DFT results

HSE06 on r2SCAN+rVV10 geometries gives Ti in place of Ga at the 180° domain wall on (21-30) in wurtzite GaN (an IDB* with a kink every 2½ cells, whose step moves those kinks, charge +1, one defect per 87 Å² of wall) (remark: not checked against measurements) a domain-wall motion barrier without the defect, for the same wall area of 1.137 eV.